Formula, System, Theory, Remark, Result
clean Ru(0001), "reaction Ru(tmm)(CO)3 → C7H5O3Ru* + H* (by C-H scission; Ru(tmm)(CO)3 = tricarbonyl(trimethylenemethane)ruthenium) at a full inhibitor layer of octylphosphonic acid (bound by OctPO3H2 → PC8H18O3* + ½ H2; 5.7 per nm²), less one molecule per cell,, 1.57 nm² cell", optB88-vdW//r2SCAN+rVV10, "not checked against measurements; from a constrained structure, not a true saddle; the reference layer relaxed to a lower form", "transition-state energy relative to the separated reactants 3.06 eV; reaction barrier from the adsorbed state 3.90 eV; transition-state destabilization by the inhibitor (positive if raised), inhibited minus uninhibited surface at their respective best sites 5.79 eV"
pristine TiN(100), "reaction Ru(EtCp)2 → C14H17Ru* + H* (by C-H scission, on the surface's metal atoms; Ru(EtCp)2 = bis(ethylcyclopentadienyl)ruthenium) at a full inhibitor layer of p-toluidine (bound by toluidine → C7H8N* + ½ H2; 5.6 per nm²), less one molecule per cell,, 1.78 nm² cell", r2SCAN+rVV10, "not checked against measurements; from a constrained structure, not a true saddle", "transition-state energy relative to the separated reactants 3.49 eV; reaction barrier from the adsorbed state 4.23 eV; transition-state destabilization by the inhibitor (positive if raised), inhibited minus uninhibited surface at their respective best sites 3.17 eV"
clean Cu(111), "reaction C8H17S* + H2O → OctSH + OH* at a full inhibitor layer of 1-octanethiol (bound by OctSH → C8H17S* + ½ H2; 6.1 per nm²), 1.48 nm² cell", r2SCAN+rVV10, this method missed its lab check on layers' densities and losses; a higher saddle may lie on the way; a lower path may exist, transition-state energy relative to the separated reactants 1.14 eV; largest Ea from a path minimum 0.83 eV
clean W(110), "reaction HfCpCl3 → C5H4Cl3Hf* + H* (by C-H scission; HfCpCl3 = trichloro(cyclopentadienyl)hafnium) at a full inhibitor layer of butanethiol (bound by BuSH → C4H9S* + ½ H2; 6.1 per nm²), less one molecule per cell,, 1.48 nm² cell", rev-vdW-DF2//r2SCAN+rVV10, "not checked against measurements; the inhibitors move aside, over an unknown barrier; the reference layer relaxed to a lower form", "transition-state energy relative to the separated reactants 1.00 eV; reaction barrier from the adsorbed state 1.43 eV; transition-state destabilization by the inhibitor (positive if raised), inhibited minus uninhibited surface at their respective best sites 3.45 eV; reaction energy from the separated reactants to the adsorbed products -0.20 eV"
amorphous SiO2 with 4.1 OH per nm², "reaction O-H* + HfCl4 → O-HfCl3* + HCl at a full inhibitor layer of (dimethylamino)dimethyl(octyl)silane (bound by SiMe2(nOct)(NMe2) + H* → SiC10H23* + C2H7N; 2.8 per nm²), less one molecule per cell,, 1.45 nm² cell", r2SCAN+rVV10, not checked against measurements; an unconfirmed saddle; one patch of a glass that a learned potential made; the reference layer relaxed to a lower form; the slab has a lower form, "transition-state energy relative to the separated reactants -0.13 eV; reaction barrier from the adsorbed state 0.83 eV; transition-state destabilization by the inhibitor (positive if raised), inhibited minus uninhibited surface at their respective best sites 0.60 eV"
amorphous HfO2 film surface with an areal OH density of 6.7/nm², "reaction [C6H5N]H* + ZrCp(NMe2)3 → [C6H5N]Zr(C5H5)(NMe2)2* + HNMe2 (ZrCp(NMe2)3 = (cyclopentadienyl)tris(dimethylamido)zirconium) at a full inhibitor layer of aniline (bound by aniline + OH* → C6H6N* + H2O; 4.2 per nm²), 1.19 nm² cell", optB88-vdW//r2SCAN+rVV10, "not checked against measurements; from a constrained structure, not a true saddle; one patch of a glass that a learned potential made", transition-state energy relative to the separated reactants 2.57 eV; reaction barrier from the adsorbed state 3.52 eV
a-Al2O3 surface covered with fluorine at 7.2 atoms/nm², "reaction Ru(tmm)(CO)3 → Ru(tmm)(CO)2* + CO (Ru(tmm)(CO)3 = tricarbonyl(trimethylenemethane)ruthenium) at a full inhibitor layer of aniline (bound by aniline → aniline*; 0.9 per nm²), 1.11 nm² cell", optB88-vdW//r2SCAN+rVV10, not checked against measurements; an unconfirmed saddle; one patch of a glass that a learned potential made; the slab has a lower form, "transition-state energy relative to the separated reactants 0.92 eV; reaction barrier from the adsorbed state 1.80 eV; transition-state destabilization by the inhibitor (positive if raised), inhibited minus uninhibited surface at their respective best sites 0.55 eV"